According to hybrid DFT (HSE06), LuZnSn₂ (100) (P4/nmm) (film thickness 8.5 Å) (remark: doubtful: it includes the strain energy of another functional's geometry) has a surface energy of 0.94 J/m2.